Simulation summary

compound  method  energy from the start [eV]
Si: silicon with 3 N and 1 Si added, in charge state +1, structure c27690  Ours   (PBEsol)  -0.87